Computed values

According to r2SCAN-D4//ωB97X-D3(BJ), the reactant-side complex (gas-phase protolysis, Nb(NH₂)₃F₂ + NH₃ → Nb(NH₂)₄F + HF) (2S+1 = 1) (remark: not checked against measurements) has an enthalpy at 298 K relative to the separated reactants of -56.7 kJ/mol. According to PW6B95-D3(BJ)//ωB97X-D3(BJ), the product complex of the gas-phase protolysis Pt(CH3)3Cp + HBr → Pt(CH3)3Br + CpH (2S+1 = 1) (remark: not checked against measurements) has an enthalpy at 298 K relative to the separated reactants of -41.9 kJ/mol. At the ωB97M-V//ωB97X-D3(BJ) level, an intermediate of the gas-phase ligand exchange Ta(N(CH3)2)5 + SiH2Cl2 → TaH(N(CH3)2)4 + SiHCl2N(CH3)2 (in the singlet state, with the new bonds and those yet to be cleaved) (remark: not checked against measurements) shows an enthalpy at 298 K relative to the separated reactants of -29.2 kJ/mol. According to ωB97M-V//ωB97X-D3(BJ), the complex of RuCl(CO)₃ with CH₃Cl produced in the gas-phase abstraction reaction between RuCl₂(CO)₃ and CH₃ (doublet state) (remark: not checked against measurements) has an enthalpy at 298 K relative to the separated reactants of -113.9 kJ/mol.